Simulation summary

When the reaction NH* + O* → OH* + N* on Si-terminated CoSi2(111) precovered with 9.9 N per nm² (surface cell area 1.12 nm²) is calculated with rev-vdW-DF2 (remark: this method missed its lab check on clean surfaces' barriers; the surface itself rearranges; the layer rearranges into a higher form than its reference, and a lower one may exist; the program warned about an electronic state; may include a further rebuilding of the surface), the reverse barrier height, E_b,rev, from products at infinite separation on the surface is 0.46 eV.
When a N_O-C_Si pair in α-quartz SiO2 (lowest-energy configuration for each charge state) is calculated with DD-r2SCAN (remark: not checked against measurements), the relaxation volume ΔV_rel of the 0 charge state is -27.4 Å^3.
We ran PBEsol ΔSCF on HSE06 geometries on an O atom (bonded to 1 H at 1.03 Å and 3 In at 2.15 to 2.22 Å; bonded to the added H; 5.0 Å into the amorphous In2O3 from the interface) at N on O's site with added H (charge +6; 4.6 Å into the amorphous In2O3 from the interface) in a stack of amorphous In2O3 capped with amorphous HfO2 (remark: atoms' shifts narrowly missed their lab check; one small model of the interface; includes a wider rearrangement of the stack; an unsure alignment; atoms move off their sites) and found that its O 1s core-level shift relative to the same atom in the defect-free structure is 1.49 eV, its initial-state O 1s binding energy shift relative to the same atom in the defect-free structure is 0.97 eV and its screening part of the defect-induced O 1s core-level shift (same atom, with vs. without the defect) is 0.52 eV.
When atomic P adsorbed on Rh(100) is calculated with rev-vdW-DF2, the shortest P–Rh bond length between adsorbate and surface is 2.29 Å.
When substitutionally V-doped HfS2 (P-3m1, 11.1% of Hf sites, 1.7×10²¹ cm⁻³) (layered bulk, neutral dopants in a periodic supercell, undoped r2SCAN+rVV10 lattice parameters, without SOC) is calculated with r2SCAN on r2SCAN+rVV10 geometries (remark: not checked against measurements; the valence band edge is ill-defined), the band center of the minority-spin V d impurity band in the conduction band relative to E_VBM is 1.99 eV, the bottom of the V d level in the conduction band in the minority-spin channel, referenced to the valence band maximum is 1.16 eV, the top of the minority-spin-channel V d band inside the conduction band, referenced to the VBM is 3.12 eV, the occupancy of the minority-spin V d resonance in the conduction band is 0.0 % and the share on V of the minority-spin V d level in the conduction band is 51 %.
When an ordered monolayer of the aminosilane C11H19NSi (O-H* + R-SiMe2(NMe2) → O-SiMe2R* + HNMe2, R = benzyl) on 4H-SiC(0001), with one OH on each top Si atom (3.05 molecules per nm², 2 per cell) is calculated with r2SCAN+rVV10 on rev-vdW-DF2 geometries (remark: not checked against measurements; on the hexagonally stacked one of this polytype's two terraces), the reaction energy per molecule relative to the uncoated surface and gas-phase molecules (negative = favorable) is -0.60 eV.
When anti-site disordering in Co2Si (space group Pnma, #62) (chemical long-range order 0.51 (1 ordered, 0 random), spin-polarized from a ferromagnetic start) is calculated with PBEsol (remark: any ferromagnetism of this host is weak, and may not be real; a cell changed shape, which a film might not allow), the N(E_F) is 0.97 states/(eV atom) and the per-atom energy increase over the pristine crystal is 0.198 eV per atom.
We ran LAK on r2SCAN geometries on anatase TiO2 (I41/amd) with Cl at 1.56% of the O positions and a dopant density of 9.1 × 10²⁰ /cm³ (neutral dopants repeated periodically, r2SCAN lattice constants of the undoped host, site symmetry m (C_s), SOC neglected) (remark: not checked against measurements; another form is close in energy, and other methods may prefer it) and found that its root-mean-square matrix element for electron scattering by dopants, multiplied by the cell volume, at wavevector transfer 0.66 Å⁻¹ and 0.12 eV from the band edge is 28 eV Å³.
We ran r²SCAN on Zn-Si co-doped h-BN-like AlN (16.7% Zn, 16.7% Si of cation sites), constrained to be planar (wz (0001) in-plane lattice, ε_∥ = +3%, 1 SQS, Al32Zn8Si8N48) (remark: not checked against measurements) and found that its cell parameter a is 3.196 Å and its c-axis length is 4.366 Å.
When w-AlN:Y with Y at 33.3% of cation sites (uniform switching path through layered-hexagonal, (0001) film, ε_biax = -1%, one quasirandom Al32Y16N48 cell) is calculated with LDA (remark: not checked against measurements), the transition-state energy for polarization switching, relative to the initial polar state is 364.7 meV per formula unit and the energy difference between the reversed and initial states at fixed dopant positions is 1.5 meV per formula unit.
When an N atom (bonded to 1 N at 1.61 Å and 3 Si at 1.74 to 1.99 Å; 1.6 Å from the defect's centre; 4.7 Å into the amorphous Si3N4 from the interface at the Ga face (0001) of GaN) at an N dangling bond (backed by two Si) (charge +1; 3.6 Å into the amorphous Si3N4 from the interface at the Ga face (0001) of GaN) in a stack of GaN with Si3N4 films on its polar faces is calculated with PBEsol ΔSCF on HSE06 geometries (remark: atoms' shifts narrowly missed their lab check; one small model of the interface), the N 1s core-level shift relative to the same atom in the defect-free structure is 2.57 eV, the initial-state N 1s binding energy shift relative to the same atom in the defect-free structure is 3.14 eV and the screening part of the defect-induced N 1s core-level shift (same atom, with vs. without the defect) is -0.57 eV.
We ran rev-vdW-DF2 on an ordered monolayer of the sulfonic acid C18H38O3S (R-SO3H → RSO3* + H*, R = octadecyl, H* on a surface anion) on pristine (10-10) face of AlN (2.59 molecules/nm², 2 per cell) (remark: this kind of calculation missed its lab check; such tilts were far too large) and found that its average tail tilt angle from the surface normal is 61.5 degrees.
When interstitial H in rhombohedral LaAlO3 (space group R-3c) (charge -1, Ci symmetry, atom: the defect's H, with 2 La and 4 O as neighbours) is calculated with r²SCAN, the on-site IFC along the stiffest principal axis (rest of the lattice fixed) is 15.5 eV/Å², the middle eigenvalue of the on-site force-constant matrix with all other atoms held fixed is 4.31 eV/Å², the minimum principal value of the onsite force-constant tensor Φ_ii (all other atoms clamped) is 4.11 eV/Å² and the harmonic ZPE(H) − ZPE(D) is 74 meV.
When the removal of one surface atom as Zr(g) on initially clean ZrN(100) after adsorption of 14.3 S atoms per nm² (0.84 nm² surface cell) is calculated with RPBE//r2SCAN+rVV10 (remark: not checked against measurements; a rebuilt layer, which a real surface needn't reach; an upper bound; its electronic state is in doubt; the slab may be too thin), the E_removal (easiest site found, any ligands from the surface) is 10.32 eV.
When the protolytic ligand exchange Al(N(CH3)2)3 + N2H4 → Al(N(CH3)2)2(NH2NH) + HN(CH3)2 in the gas phase is calculated with PW6B95-D3(BJ)//ωB97X-D3(BJ) (remark: the same calculation in ωB97M-V missed its lab check on activation energies; the saddle lies below the separated products; a lower saddle may exist), the ΔH‡(298 K) relative to separated reactants on the singlet surface is -20.4 kJ/mol.
We ran transition-state theory with Eckart tunneling on PW6B95-D3(BJ)//ωB97X-D3(BJ) on the gas-phase protolysis WF6 + CH3SH → W(CH3S)F5 + HF (remark: the same calculation in ωB97M-V missed its lab check on rates) and found that its log₁₀ of the rate coefficient in cm³ molecule⁻¹ s⁻¹ at 100 °C in the high-pressure limit is -27.0, its log₁₀ of the rate coefficient in cm³ molecule⁻¹ s⁻¹ at 200 °C in the high-pressure limit is -24.3, its log₁₀ of the rate coefficient in cm³ molecule⁻¹ s⁻¹ at 300 °C in the high-pressure limit is -22.5 and its log₁₀ of the rate coefficient in cm³ molecule⁻¹ s⁻¹ at 400 °C in the high-pressure limit is -21.2.
When a Zn atom (bonded to 4 O; to 5 O without the defect; 3.31 Å from the defect) at interstitial H (charge -1; as a hydroxyl; nearest metals Zn at 2.5 Å, Zn at 2.7 Å, In at 2.7 Å, In at 3.0 Å and In at 3.0 Å) in amorphous In-Zn oxide (In:Zn = 2:1) is calculated with HSE06 on r2SCAN geometries (remark: such values missed their lab check; a learned potential made the glass; the structure isn't a minimum in HSE06; it may ionize in a larger cell; metals trap two of the electrons, and in HSE06 such forms are almost never as stable as charge +1; includes a lasting rearrangement of the glass), the electric quadrupole interaction constant C_Q(⁶⁷Zn) is -25.4 MHz.
We ran HSE06 on r2SCAN geometries on an O atom (bonded to 3 Ga; 3.18 Å from the defect) at interstitial H (charge -1; as H on metal; nearest metals Ga at 1.5 Å, Ga at 3.0 Å, Ga at 3.0 Å, Ga at 3.2 Å and Ga at 3.3 Å) in amorphous InGaO_x (In/Ga = 1/5) (remark: such values missed their lab check; a learned potential made the glass; usually not the lowest form at this charge) and found that its C_Q(¹⁷O) is 4.97 MHz.
When the reaction Hf(cyclo[CCHCHCHCH])Cp(NH)Cl* → HfCp(NH)Cl* + cyclo[CCHCHCHCH]* on Hf/N-terminated HfN(100) is calculated with RPBE//rev-vdW-DF2 (remark: DFT didn't follow the whole path), the intrinsic activation energy of the surface step, from the adsorbed reactant is 1.24 eV.
We ran r2SCAN+rVV10 on WF6 adsorbed on bare monoclinic ZrO2(001) (coverage 0.93 per nm², intact) (remark: the surface is metastable, as it has a lower form; at best metastable, as a reacted form is lower in r2SCAN+rVV10; a bond of the surface opens) and found that its net charge of the adsorbed species by Bader partitioning is -0.64 e and its vacuum energy level shift on adsorption is 0.42 eV.
We ran PBEsol ΔSCF on r2SCAN geometries on a B_C-Al_C pair in C (space group Fd-3m, #227) (charge 0, atom: C with 3 C at 1.50 to 1.52 Å and 1 Al at 1.78 Å, 1.8 Å from the defect) (remark: such values missed their lab check; one k-point can split like atoms by about 0.3 eV) and found that its C 1s binding energy shift with respect to the pristine bulk is -2.08 eV.
We ran r2SCAN ΔSCF on a Ga atom (neighbours O at 1.78, 1.80 and 1.81 Å; nearest metal Zn at 2.87 Å; 1.88 Å from the defect) at an O vacancy (charge +2; the missing O was bonded to 2 Ga and 1 Zn; nearest metals Ga at 1.9 Å, Zn at 2.2 Å, Zn at 3.3 Å, Zn at 3.5 Å and Zn at 3.5 Å) in amorphous GaZnO_x (Ga/Zn = 1/5) (remark: not checked against measurements; a learned potential made the glass; includes a lasting rearrangement of the glass; without the cell's charged background, about 0.2 eV higher per unit of positive charge) and found that its Ga 2p core-level shift (CLS) from the mean Ga binding energy in the pristine film is 0.74 eV.
When a H_i-Ag_Zn pair in sphalerite (ZnS) (lowest-energy configuration for each charge state) is calculated with HSE06 (remark: the pair may not be bound; not checked against measurements), the (0/-2) transition level above the valence band is 3.05 eV, the dε(0/-2)/dP, referenced to the VBM is -8 meV/GPa and the d[E_C − ε(0/-2)]/dP is 71 meV/GPa.
When gaseous In(SH)3 (name: tris(sulfanyl)indium) is calculated with G0W0@ωB97X-D3(BJ)//ωB97X-D3(BJ) (remark: not checked against measurements), the E_B of occupied level 8 (numbered from the HOMO, degenerate levels grouped) is 22.6 eV, the E_B of occupied level 9 (numbered from the HOMO, degenerate levels grouped) is 25.3 eV and the E_B of occupied level 10 (numbered from the HOMO, degenerate levels grouped) is 25.4 eV.